* NiCoS2 (P-3m1), (10-10) surface, 5.8 Å film: DFT (PBEsol) ⟨dNN⟩ 2.225 angstrom, z_max − z_min of the slab's atomic positions 4.617 angstrom, closest atom–atom distance 2.180 angstrom
* HfSTe (P3m1, No. 156), substitutional bismuth impurity at the tellurium site, substituted fraction x = 1/9: PBE+D3(BJ) substitution energy 1.4 eV
* Pt3PdSi4 (P21/m): DFT (PBE) mean atomic volume 15 Å^3/atom
* TiSSe (R3m, No. 160), 2D sheet, 3-layer-thick film: PBE+D3(BJ) ⟨dNN⟩ 2.471 angstrom, vertical distance between the top and bottom atoms 15.32 angstrom, average layer-to-layer distance 6.095 angstrom
* Bi2Sb2SeTe5 (Cm, No. 8): SevenNet-l3i5+D3(BJ) (machine-learned potential) mean atomic volume 32 Å^3/atom
* GeSi5 (P3m1, No. 156), (11-20) facet, 3.9 Å layer with hydrogen surface passivation: HSE06@PBE calculated minimum direct energy gap 2.840 eV
* Sn2BiNbO6 (R3, No. 146), 2D sheet, 2-layer-thick film: rev-vdW-DF2 harmonic average of the effective mass of holes over crystal directions 0.741 mₑ
* R8 Ge (R-3, No. 148), (11-20) facet, 17.3 Å layer with hydrogen surface passivation: DFT (PBEsol) (remark: doubtful) electronic DOS in a window of about ±0.2 eV centered on the Fermi energy 0.039 states/eV per atom
* K2TaNbO6 (I4mm): DFT (PBEsol) largest normal-mode wavenumber at the simulation cell's Brillouin-zone center 901.0 1/cm
* corundum-type In2O3, (0001) facet, 7.4 Å thick film: PBE0@PBE calculated energy band gap 3.6 eV; vs expt.: bulk In2O3 (corundum type, R-3c): band gap = 3.0 eV (approximate)
* GaSb (P4/mmm, No. 123), (110) facet, 5.8 Å thick film: PET-MAD-S 1.6 (machine-learned potential) surface energy per unit area 0.3 J m⁻²
* NbVO5 (Cm, No. 8), (010) facet, 5.5 Å thick film: DFT (r2SCAN) ⟨dNN⟩ 1.732 angstrom, z_max − z_min of the slab's atomic positions 4.986 angstrom, closest atom–atom distance 1.589 angstrom
* wurtzite SiGe (P6_3mc, No. 186), (11-20) facet, 3.9 Å layer with hydrogen surface passivation: DFT (PBEsol) slab thickness between the outermost non-H nuclei 1.918 angstrom, shortest distance between non-H atoms 2.383 angstrom
* Ti3Ta3Al2C4 (P3m1, No. 156), substitutional hafnium impurity at the titanium site (site 2 of 3), x_Hf = 11.1%: DFT (PBE) lattice parameter along the a axis 3.107 angstrom, lattice constant c 18.85 angstrom, mean dopant-site bond length (CN = 6) 2.257 angstrom, atomic volume change ΔΩ/Ω0 1.144 %
* Ge3Si5 (Pm, No. 6), substitutional carbon impurity at the germanium site (site 2 of 3), substituted fraction x = 1/12: DFT-LDA calculated E_LUMO − E_HOMO 0.159 eV, calculated largest gap near EF 0.262 eV
* AlOF (Pmmn, No. 59): PBEsol+D3(BJ) calculated minimum direct energy gap 5.467 eV